DFT results

Q: What does LDA give for the CdSn₃Se₄ (101̄0) surface (No. 166) (6.0 Å film) (remark: doubtful: it includes the strain energy of another functional's geometry)?
A: The surface formation energy is 0.5 J m⁻².

Q: What does r²SCAN give for a neutral Ti-on-Al antisite (site 2 of 2) in Ti3TaAl4 (C2/m) (32-atom cell)?
A: The density of states within about 0.4 eV of the Fermi energy is 0.742 states/eV per atom.

Q: What does HSE give for W₆Mo (No. 69)?
A: The density of states within about 0.2 eV of the Fermi energy is 0.319 states/eV per atom.

Q: What does r2SCAN0 give for S at the Cl position in LiAgCl₂ (No. 115) (1 in 16)?
A: The computed energy separation between the highest filled and lowest empty states is 2.721 eV, the net μ_spin per cell is 1 μB and the largest local magnetic moment (spin contribution) is 0.506 μB.

Q: What does HLE17 give for the HfTiN₂ (001) surface (No. 141) (4.4 Å film)?
A: The computed Eg is 0.0 eV.

Q: What does LDA give for Hf₆CuTe₂ (No. 189) (remark: doubtful: it includes the strain energy of another functional's geometry)?
A: The ΔHf is -0.4 eV atom⁻¹.

Q: What does HSE give for the (111) facet of tungsten dioxide (WO₂) (No. 225) (14.1 Å film)?
A: The density of states within about 0.2 eV of the Fermi energy is 0.983 states/eV per atom.

Q: What does PET-MAD-S 1.6 (machine-learned potential) give for Ti₃VC₂P₂ (No. 156)?
A: The GH is 136.0 GPa, the VRH-averaged elastic modulus E is 328.5 GPa, the elastic stiffness coefficient c11 is 320.0 GPa, the elastic stiffness coefficient c12 is 102.7 GPa, the elastic stiffness coefficient c13 is 117.7 GPa and the elastic stiffness coefficient c33 is 378.6 GPa.

Q: What does GGA-PBEsol give for the NbAu₂ (101̄0) surface (No. 191) (12.0 Å film)?
A: The surface formation energy is 2.2 J m⁻².

Q: What does GGA-PBEsol give for the Y₅HfN₆ (010) surface (No. 12) (5.1 Å film)?
A: The density of states within about 0.2 eV of the Fermi energy is 0.253 states/eV per atom.

Task: estimate the GGA-PBEsol result for a neutral S vacancy (next to 3 Cd and 1 Mg) in Mg2Cd4S3Se3 (P3m1) (36-atom cell, from the pure elements).
Answer: E_form 3.2 eV

Task: estimate the r²SCAN result for a neutral Al vacancy (site 2 of 2) in Hf₄Ti₂Al₃C₃ (No. 15) (24-atom cell, from the pure elements).
Answer: E_form 2.9 eV

Q: What does HSEsol give for the (100) facet of strontium selenate (SrSeO₄) (No. 63) (11.2 Å film)?
A: The computed lowest direct bandgap is 6.067 eV.

Task: estimate the GGA-PBEsol result for a neutral Zn-on-As antisite in GdZnAsO (P4/nmm) (32-atom cell).
Answer: average outward displacement of the defect's nearest neighbors -0.071 Å and greatest distance moved by any host atom 0.090 Å

Q: What does PBEsol+DMFT give for AlVO₃ (No. 12)?
A: The largest long-lived d-shell local moment in the paramagnetic state is 1.933 μB and the largest instantaneous d-shell magnetic moment is 2.144 μB.

Task: estimate the PBEsol+D3 result for the MgZnO₂ (100) surface (No. 33) (5.7 Å film).
Answer: computed Eg 2.4 eV
Measurements on Mg0.5Zn0.5O (alloy) find a band gap of 4.5 eV (film).